{"formula": "w-AlN with Zn at 12.5% of the metal sites and charge-balancing vacancies at 4.17% of the N sites", "case": "zero external stress, single Al42Zn6N46 SQS cell, concerted ferroelectric switching via layered hexagonal geometry", "xc": "DFT-LDA", "remark": "not checked against measurements", "switching barrier [meV per formula unit]": 178.6, "energy of the reversed state relative to the start, with the dopants left in place [meV per formula unit]": 20.0}
{"formula": "Ca-Si co-doped wurtzite AlN with 8.33% Ca and 8.33% Si on the cation sites", "case": "(0001) layer, 0% biaxial strain, one quasi-random Al40Ca4Si4N48 structure, lowest polarization-inversion path found with no constraint on the path, 48 formula units", "xc": "r²SCAN+rVV10", "remark": "not checked against measurements", "switching barrier [meV per formula unit]": 80.4}
{"formula": "Pca2₁ Hf0.5Zr0.5O2 with 3.12% Te on the cation sites", "case": "zero stress, single Zr16Hf15TeO64 SQS, homogeneous polarization switching via Pbcm, O ions crossing the cation planes", "xc": "HSE06 on r²SCAN+rVV10 geometries", "remark": "not checked against measurements", "switching barrier [meV per formula unit]": 184.0}
{"formula": "Ca-doped wurtzite ZnO with Ca on 4.17% of cation sites", "case": "zero external stress, single Zn46Ca2O48 SQS cell, concerted ferroelectric switching via layered hexagonal geometry", "xc": "GGA-PBEsol", "remark": "not checked against measurements", "switching barrier [meV per formula unit]": 113.6, "energy of the reversed state relative to the start, with the dopants left in place [meV per formula unit]": 0.0, "spontaneous polarization (half the charge switched along c) [μC/cm²]": 83.9}
{"formula": "calcium-doped ZrO2 in the polar Pca2_1 phase, Ca on 3.12% of cation sites with compensating V_O on 1.56% of O sites", "case": "ε = 0% (biaxial), (111) film, Zr31CaO63 SQS supercell, uniform P reversal along the tetragonal-mediated path", "xc": "r²SCAN+rVV10", "remark": "not checked against measurements", "switching barrier [meV per formula unit]": 32.5, "energy of the reversed state relative to the start, with the dopants left in place [meV per formula unit]": 14.3, "spontaneous polarization (half the charge switched along c) [μC/cm²]": 48.5, "spontaneous polarization (normal to the film) [μC/cm²]": 28.3}
{"formula": "Pca2₁ ZrO2 with 6.25% Si on the cation sites", "case": "(001) thin film, in-plane biaxial strain -2%, one Zr30Si2O64 quasirandom supercell, homogeneous ferroelectric switching along the polar/spacer layer-exchange path", "xc": "HSE06 on r²SCAN+rVV10 geometries", "remark": "not checked against measurements; the path passes a structure below both polar states", "switching barrier [meV per formula unit]": 12.3}
{"formula": "polar Pca2₁ Hf0.5Zr0.5O2 with cation-site fractions of 12.5% Al and 12.5% Ta", "case": "unstressed, a single quasi-random Hf12Zr12Al4Ta4O64 supercell, uniform P reversal in which polar and spacer layers trade places", "xc": "r²SCAN", "remark": "not checked against measurements", "switching barrier [meV per formula unit]": 8.0, "energy of the reversed state relative to the start, with the dopants left in place [meV per formula unit]": 5.3, "spontaneous polarization (half the charge switched along c) [μC/cm²]": 27.6}
{"formula": "Pca2₁ Hf0.5Zr0.5O2 with 6.25% Si on the cation sites", "case": "(111) thin film, in-plane biaxial strain -1%, one Hf15Zr15Si2O64 quasirandom supercell, homogeneous ferroelectric switching along the polar/spacer layer-exchange path", "xc": "HSE06 on r²SCAN+rVV10 geometries", "remark": "not checked against measurements; may be too low, as this method's own top may lie elsewhere; another path to the same state is lower", "switching barrier [meV per formula unit]": 21.5}